When Ta on Ir's site at the 1/2⟨110⟩ 60° dislocation in Ir in Fm-3m (Burgers vector 1/2⟨110⟩, line along ⟨110⟩, glide plane (111), one defect per 8.1 Å of line) is calculated with PBEsol, the q_Löwdin(Ta) at the dislocation core is 0.14 e, the distance r from the core center, most stable site is 1.5 Å and the excess Voronoi volume of its most stable site in the clean dislocation core is 5.9 %.